PBE gives NbTa3O8 (No. 123) a calculated density of 10.09 g/cc, a mean nearest-neighbour distance of 2.122 Å, a lattice parameter a of 3.540 Å, a lattice parameter c of 10.03 Å and a ⟨d_NN⟩ (Nb site, 8-fold coordination) of 2.224 Å.

PBEsol gives MoOs2Al (No. 225) a calculated density of 14.78 g/cc, a mean nearest-neighbour distance of 2.638 Å, a lattice parameter a of 6.093 Å and a ⟨d_NN⟩ (Mo site, 8-fold coordination) of 2.638 Å.

PBE predicts that BaPbTi2O6 (P4/mmm) has a calculated density of 6.951 g/cc, a mean nearest-neighbour distance of 2.157 Å, a lattice parameter a of 4.004 Å, a lattice parameter c of 7.992 Å and a ⟨d_NN⟩ (Pb site, 12-fold coordination) of 2.814 Å.

PBE gives LiGaOTe (P3m1) a calculated density of 4.959 g/cc, a mean nearest-neighbour distance of 2.380 Å, a lattice parameter a of 3.084 Å, a lattice parameter c of 8.954 Å and a ⟨d_NN⟩ (O site, 6-fold coordination) of 2.157 Å.